We ran optB88-vdW on LaPdO4 in P-1 (remark: doubtful: it includes the strain energy of another functional's geometry) and found that its energy of formation is -1.8 eV/atom.

We ran DFT (PBEsol) on Zn7Se5Te2 in R3m and found that its hole mass (harmonic mean over directions) is 0.276 m_e.

We ran hybrid DFT (HSE06) on PbGe₃SSe₃ in Cm, monoclinic (uniaxial [010] strain of -2.25%) and found that its computed smallest direct gap is 0.851 eV, its energy relative to the unstrained cell is 2.200 meV/atom and its uniaxial stress, positive in tension is -1.228 GPa.

We ran PET-MAD-S 1.6+D3(BJ) (machine-learned potential) on BaAt₂ in P3̄m1, trigonal and found that its volume is 56 Å³/atom.

When CdSnSTe in Cm (at 3 GPa) is calculated with PET-OMat-S (machine-learned potential), the volume is 26 Å³/atom.

We ran PET-MAD-S 1.6 (machine-learned potential) on NbRuAl in Amm2 and found that its shear modulus (Hill average) is 72.24 GPa, its Young's modulus (Hill average) is 191.6 GPa, its Poisson's ratio (Hill average) is 0.326, its longitudinal speed of sound in a polycrystal is 5.945 km/s, its transverse speed of sound in a polycrystal is 3.021 km/s and its elastic Debye temperature is 404.7 K.

When HfGeO₄ in Cmmm, orthorhombic (biaxial ε∥ = -1.2%, (100) plane) is calculated with hybrid DFT (HSE06), the onset of strong absorption (10 per μm) is 6.716 eV, the reflectance at 589 nm is 10.40 %, the refractive index at 589 nm is 1.952, the extinction coefficient at 589 nm is 0.000, the refractive index at 193 nm is 2.329 and the extinction coefficient at 193 nm is 0.100.

When ScInAl₂N₄ in P3m1, trigonal (uniaxial [0001] strain of -2%) is calculated with DFT (PBEsol), the lattice constant a is 3.328 Å, the lattice constant c is 10.44 Å, the density is 4.474 g/cm³, the mean distance to the nearest neighbour is 1.942 Å, the shortest distance from In to its first shell of neighbours is 2.078 Å and the longest distance from In to its first shell of neighbours is 2.188 Å.

We ran mBJ on C₈H₁₉AlCl₂N₂ in P2₁, monoclinic and found that its computed smallest direct gap is 6.330 eV.

When Sc3TaCo4 in P4/mmm (+2% biaxial strain in the (001) plane) is calculated with DFT (PBEsol), the density of states within about 0.2 eV of the Fermi level is 0.965 states/eV per atom, the energy relative to the unstrained cell is 7.759 meV/atom and the mean in-plane stress, positive in tension is 4.208 GPa.

When BaBi₂Al₂O₇ in R32, rhombohedral is calculated with MACE-MPA-0 (machine-learned potential), the volume is 19 Å³/atom.

We ran hybrid DFT (HSE06) on TaPbSe2 in P63/mmc and found that its energy of formation is -0.8 eV/atom.